Simulation summary

Formula & Symmetry & Case & Functional & Remark & Result \\
\hline
ZrHfO4 & P21, No. 4 & Br at the O position, an ordered alloy, on the 2a site with 2 Zr + 1 Hf + 1 O neighbours at a mean 2.21 Å & DD-RSH-CAM & the carriers may be the host's own; a charge may not be stable; this method missed its lab check & (+/0) thermodynamic transition level above the valence band edge 5.66 eV; (+/0) thermodynamic transition level below the conduction band edge 1.06 eV; (0/-) thermodynamic transition level above the valence band edge 5.69 eV; (0/-) thermodynamic transition level below the conduction band edge 1.03 eV \\
cubic Dy2O3 & - & Rh at the Dy position, on the 8a site with 6 O neighbours at a mean 2.28 Å & r2SCAN with HSE06 band edges & less sure for a partly filled d or f shell; a charge may not be stable; the host's gap may be too narrow & (2-/3-) thermodynamic transition level above the valence band edge 5.04 eV; (2-/3-) thermodynamic transition level below the conduction band edge 0.42 eV \\
c-BAs & - & Er at the B position & DD-RSH-CAM & not converged with the cell's size; 4f levels left out & (+/0) thermodynamic transition level above the valence band edge 0.64 eV; (+/0) thermodynamic transition level below the conduction band edge 1.15 eV \\
rutile TiO2 & P42/mnm, No. 136 & Al at the Ti position, net spin 2 μB at charge +1 and 1 μB at charge 0 & HISS & depends on the cell's size; the host itself traps this carrier about as well; this method missed its lab check & (+/0) thermodynamic transition level above the valence band edge 0.87 eV; (+/0) thermodynamic transition level below the conduction band edge 3.29 eV \\
B atom at an interstitial site inside a suspended 1T-SnS2 monolayer & - & - & r2SCAN+rVV10 & such values missed their lab check & (2+/+) thermodynamic transition level above the valence band edge -0.20 eV; (2+/+) thermodynamic transition level below the conduction band edge 2.16 eV; ε(+2/+1) − E_vac -7.32 eV \\
rutile SnO2 & P42/mnm, No. 136 & Ni at the Sn position, net spin 3 μB at charge -1 and 2 μB at charge -2 & DD-r2SCAN & the spin is unsure & (-/2-) thermodynamic transition level above the valence band edge 2.35 eV; (-/2-) thermodynamic transition level below the conduction band edge 1.64 eV \\
zinc-blende GaP & - & Mo at the Ga position, net spin 1 μB at charge 0 and 0 μB at charge -1 & HISS & this method missed its lab check & (0/-) thermodynamic transition level above the valence band edge 1.74 eV; (0/-) thermodynamic transition level below the conduction band edge 0.80 eV \\
zinc-blende AlAs & F-43m, No. 216 & missing As atom, net spin 1 μB at charge 0 and 0 μB at charge -1 & DFT (r2SCAN) & one charge is never the lowest (negative U); this method missed its lab check & (0/-) thermodynamic transition level above the valence band edge 1.10 eV; (0/-) thermodynamic transition level below the conduction band edge 0.71 eV \\